Simulation summary

1. B20 MnSi in P213, (001) surface, 6.7 Å film: DFT-PBEsol surface energy 2.47 J/m²
2. BeAg2SnTe3S in P1: DFT-PBEsol hole mass (harmonic mean over directions) 0.205 m_e, energy of mixing from BeAg2SnS4 and BeAg2SnTe4 in the I-4 structure 15.04 meV/atom
3. Cu2AlBS4 in I-4, Zn substituting for Al, 1 in 4: r2SCAN+D3(BJ)-ATM (remark: doubtful: the moment doesn't fit the electron count, so bands are partly filled on this k-mesh) net spin moment of the cell 0.804 μB, largest spin moment on one atom 0.068 μB
4. Hg2InSe(110) surface in C2/m, 3.9 Å thin film: DFT-r2SCAN (remark: doubtful: it includes the strain energy of another functional's geometry) surface energy 0.20 J/m²
5. Heusler MnCo2Si, As(Mn) center, 1 in every 8 substituted: MACE-MPA-0 (machine-learned potential) substitution energy 1.11 eV
6. HfZrSn2Se8 in P-3m1, As substituting for Se (site 2 of 4), 1 in 24: r2SCAN+D3(BJ) (remark: doubtful) substitution energy 1.85 eV
7. PtPS(001) surface in P213, 5.8 Å thin film: DFT-r2SCAN density of states within about 0.2 eV of the Fermi level 0.386 states/eV per atom
8. SrRu2SiP in I4mm, (100) surface, 4.1 Å film: r2SCAN+D3(BJ)-ATM work function 3.87 eV
9. MoSi2C3 in P63mc, Cu(i)^× center, 48 atoms per supercell: DFT-HSE06 density of states within about 0.4 eV of the Fermi level 0.239 states/eV per atom
10. Sc4SiTe3(100) surface in I4/mmm, 5.7 Å thin film: GAM density of states within about 0.2 eV of the Fermi level 0.605 states/eV per atom
11. CrPd9Ag2 in P4/mmm, Cd substituting for Pd (site 1 of 4), 1 in 18: DFT (LDA) (remark: not the ground state; doubtful) net spin moment of the cell 5.634 μB
12. Ti4GeSb7 in Pm: MS-PBEl density of states within about 0.4 eV of the Fermi level 0.394 states/eV per atom
13. AgCuF3(100) surface in Pnma, 8.3 Å thin film: DFT-PBEsol mean distance to the nearest neighbour 1.986 Å, distance between the film's outermost nuclei 7.362 Å
14. Mo2CoNi2Si4 in P-3m1: DFT-PBEsol bulk modulus 194 GPa
15. GdPt2In(10-10) surface in P63/mmc, 11.8 Å thin film: DFT-HSE06 theoretical band gap 0.00 eV
16. ilmenite-type SnTiO3, free-standing 2D crystal, 1-layer: rVV10+U ionization potential 5.59 eV
17. FeNi5Ga2(100) surface in I4/mmm, 5.5 Å thin film: DFT-r2SCAN work function 4.64 eV
18. Ta4B3Sn in P63/mmc, Va(Ta)^× center (3-fold site), relative to the pure elements, supercell of 48 atoms: r2SCAN+SOC (remark: doubtful: it includes the strain energy of another functional's geometry) defect formation energy 3.57 eV
19. Ca2MgAu4Ga3 in P-4m2, Va(Au)^× center (site 3 of 3), relative to the pure elements, supercell of 30 atoms: DFT (LDA) (remark: doubtful: it includes the strain energy of another functional's geometry) defect formation energy 1.69 eV
20. CaNiSi3 in I4mm: BLYP density of states within about 0.2 eV of the Fermi level 0.293 states/eV per atom
21. In2Te3, free-standing 2D crystal: DFT-PBEsol lattice constant a 4.243 Å, lattice constant b 4.255 Å, height between the outermost atoms 7.061 Å
22. In5Ga3Se5S3 in P3m1, Hg(Ga) center (site 2 of 3), 16.7% Hg doping: r2SCAN+D3(BJ) lattice constant a 3.874 Å, lattice constant c 32.77 Å, mean distance from the doped site to its 4 nearest neighbours 2.649 Å, change in volume per atom 0.505 %
23. MgAg2TiS4(100) surface in I-4, 8.5 Å thin film: DFT-PBEsol electron affinity 4.91 eV
24. Ga3AlP3Sb in R3m, (11-20) surface, 6.0 Å film: PBEsol+D3(BJ) ionization potential 5.07 eV